| formula | symmetry | case | functional | remark | result |
|---|---|---|---|---|---|
| Sn3HfO8 | Immm, no. 71 | - | HISS | - | calculated energy band gap 4.6 eV |
| WRuCoCu | Pmmm, no. 47 | - | GGA-PBEsol | - | atomic volume 13 Å^3/atom |
| Sc2SnSe | R-3m, no. 166 | in the Sc2GeSe lattice | GGA-PBEsol | - | electronic density of states near the Fermi level (within about 0.2 eV) 0.451 states/eV per atom; mean carrier speed at the Fermi energy 3.729 10⁵ m/s |
| rhombohedral perovskite LaAlO3 | - | +1% uniaxial strain parallel to [11-20] | GGA-PBEsol | without LO-TO splitting | highest phonon wavenumber at q = 0 (without LO–TO splitting) 748 cm-1 |
| Ba2CuIn | Fm-3m, no. 225 | - | GGA-PBEsol | - | atomic volume 33 Å^3/atom |
| Ga2B3As3Sb2 | Imm2 | at 16 GPa | GGA-PBEsol | without LO-TO splitting | highest phonon wavenumber at q = 0 (without LO–TO splitting) 684 cm-1 |
| K2Na2GeO4 | C2/m | - | DFT-LDA | - | heat of formation -1.7 eV per atom |
| Ta2Mo4C3N3 | P3m1, no. 156 | - | r2SCAN meta-GGA | - | calculated energy band gap 0.0 eV |
| KHgBiF6 | P-6 | - | GGA-PBEsol | - | density ρ 7.387 g/cc; average distance from each atom to its closest neighbor 2.408 Å; unit-cell edge length a 6.431 Å; lattice parameter c 3.531 Å; mean bond length between the K site and its 6 nearest neighbours 2.693 Å |
| MoN2 | P-6m2, no. 187 | - | DFT-LDA | - | atomic volume 9 Å^3/atom |
| K2AuLiS2 | C2/m, no. 12 | - | r²SCAN+D3(BJ) | - | atomic volume 28 Å^3/atom |
| InBNAs | R3m, no. 160 | - | r2SCAN meta-GGA | - | heat of formation -0.2 eV per atom |